Computed values

Task: estimate the r2SCAN+rVV10 result for the scandium indium selenide Sc₃In₂Se₆ (space group No. 12).
Answer: elastic stiffness constant C46 8.9 GPa

Task: estimate the DFT-r2SCAN result for the hafnium molybdenum germanide HfMoGe (space group No. 62).
Answer: elastic stiffness constant C44 115 GPa, elastic stiffness constant C55 96.8 GPa and elastic stiffness constant C66 139 GPa